First-principles data

## δ-ZnCl2 (100) slab, reaction Zn(CH3)2* → Zn vacancy + Zn(CH3)2(g) at a top Zn atom (originally bonded to 4 Cl), in-plane supercell area: 1.82 nm2
HSE06-D3(BJ)//r2SCAN+rVV10 results
remark: not checked against measurements; a state may be metastable
E_des of the etch product: 1.27 eV

## SnF4(001), reaction Sn(hfac)3* + F* → Sn vacancy + SnF(hfac)3(g) at a top Sn atom (originally bonded to 6 F), 1.65 nm² cell
ωB97M-V//r2SCAN+rVV10 results
remark: not checked against measurements; a state may be metastable; crowded by its periodic images
E_des of the etch product: 2.45 eV

## a-HfO2 surface, F surface density 6.7 nm⁻², reaction Hf(Me2amd)* + 3 F* → Hf vacancy + HfF3(Me2amd)(g) (Me2amd = N,N'-dimethylacetamidinate) at a top Hf atom (originally bonded to 5 F and 1 O), in-plane supercell area: 1.19 nm2
HSE06-D3(BJ)//r2SCAN+rVV10 results
remark: not checked against measurements; one patch of a glass that a learned potential made; the surface is metastable, as it has a lower form
E_des of the etch product: 4.22 eV

## β-ZrF4(100) slab, reaction Zr(Me2amd)2* + 2 F* → Zr vacancy + ZrF2(Me2amd)2(g) (Me2amd = N,N'-dimethylacetamidinate) at a top Zr atom (originally bonded to 6 F), in-plane supercell area: 1.54 nm2
HSE06-D3(BJ)//r2SCAN+rVV10 results
remark: not checked against measurements; a state may be metastable
E_des of the etch product: 3.82 eV

## fivefold-coordinated site on the α-AlF3 (01-12) surface, reaction Al(THF)* + 3 F* → Al vacancy + AlF3(THF)(g) at a top Al atom (originally bonded to 5 F), in-plane supercell area: 1.92 nm2
rev-vdW-DF2//r2SCAN+rVV10 results
remark: not checked against measurements
E_des of the etch product: 4.96 eV

## fluorinated m-HfO2(-111) with 18.3 F/nm², reaction Hf(CO)2* + 4 F* → Hf vacancy + HfF4(CO)2(g) at a top Hf atom (originally bonded to already come out onto the surface, 6.3 Å from its site, and has 6 F), on a reconstructed surface, cell area 1.31 nm²
ωB97M-V//r2SCAN+rVV10 results
remark: not checked against measurements; the surface has many rebuilt forms, and lower ones may exist; the surface is metastable, as it has a lower form
E_des of the etch product: 3.12 eV

## (111)-oriented bixbyite In2O3 with a clean surface, reaction In(dmae)3* + 3 H* (on O) → In vacancy holding 3 H + In(dmae)3(g) (dmae = 2-dimethylaminoethoxide) at a top In atom (originally bonded to 5 O), in-plane supercell area: 1.78 nm2
ωB97M-V//r2SCAN+rVV10 results
remark: not checked against measurements; a state may be metastable; crowded by its periodic images; the last uptake includes an O atom's return to its site
E_des of the etch product: 4.12 eV

## amorphous HfF4, reaction Hf(C2H5)2* + 2 F* → Hf vacancy + HfF2(C2H5)2(g) at a top Hf atom (originally bonded to 6 F), in-plane supercell area: 1.39 nm2
RPBE//r2SCAN+rVV10 results
remark: not checked against measurements; one site of one small amorphous model
E_des of the etch product: 0.34 eV

## fluorinated α-Al2O3(0001), with 15.3 F per nm², reaction Al(CF3COO)* + 2 F* → Al vacancy + AlF2(CF3COO)(g) at a top Al atom (originally bonded to 3 O and 3 F), 1.37 nm² cell
rev-vdW-DF2//r2SCAN+rVV10 results
remark: not checked against measurements
E_des of the etch product: 2.98 eV

## fluorinated β-Ga2O3 (010) surface with an F coverage of 11.6 nm⁻², reaction Ga(Me2amd)3* → Ga vacancy + Ga(Me2amd)3(g) (Me2amd = N,N'-dimethylacetamidinate) at a top Ga atom (originally bonded to 3 F and 2 O), in-plane supercell area: 1.37 nm2
rev-vdW-DF2//r2SCAN+rVV10 results
remark: not checked against measurements; a state is an ion pair, not a neutral adsorbed molecule; a state may be metastable; the surface is metastable, as it has a lower form
E_des of the etch product: 4.82 eV

## LaF3(0001), reaction LaH3* → La vacancy + LaH3(g) at a top La atom (originally bonded to 9 F), 1.33 nm² cell
ωB97M-V//r2SCAN+rVV10 results
remark: not checked against measurements
E_des of the etch product: 6.88 eV

## F-terminated wurtzite ZnO(10-10) with 11.9 F/nm², reaction Zn(N2H4)* + 2 F* → Zn vacancy + ZnF2(N2H4)(g) at a top Zn atom (originally bonded to 4 F and 1 O), in-plane supercell area: 1.34 nm2
rev-vdW-DF2//r2SCAN+rVV10 results
remark: not checked against measurements; the surface is metastable, as it has a lower form
E_des of the etch product: 2.59 eV

## amorphous HfOF2, reaction HfCl* + 3 F* → Hf vacancy + HfF3Cl(g) at a top Hf atom (originally bonded to 6 F), in-plane supercell area: 1.39 nm2
r2SCAN+rVV10 results
remark: not checked against measurements; one site of one small amorphous model
E_des of the etch product: 2.87 eV

## fivefold site of GaF3(01-12), reaction GaCl3* → Ga vacancy + GaCl3(g) at a top Ga atom (originally bonded to 5 F), in-plane supercell area: 2.01 nm2
ωB97M-V//r2SCAN+rVV10 results
remark: not checked against measurements; a state may be metastable
E_des of the etch product: 2.53 eV

## YF3 surface with (010) orientation, reaction Y(acac)2* + F* → Y vacancy + YF(acac)2(g) at a top Y atom (originally bonded to 8 F), in-plane supercell area: 1.66 nm2
ωB97M-V//r2SCAN+rVV10 results
remark: not checked against measurements; a state may be metastable
E_des of the etch product: 5.56 eV

## MgCl2(10-14), reaction Mg(NMe3)* + 2 Cl* → Mg vacancy + MgCl2(NMe3)(g) at a top Mg atom (originally bonded to 5 Cl), 1.56 nm² cell
ωB97M-V//r2SCAN+rVV10 results
remark: not checked against measurements
E_des of the etch product: 3.20 eV